Computed values

| crystal | system | method | highest harmonic wavenumber [cm-1] |
|---|---|---|---|
| [TiOF(OH)₃]2- in aqueous media | distorted square pyramidal, S = 0 | B3LYP-D4/C-PCM with no outer waters | 3815 |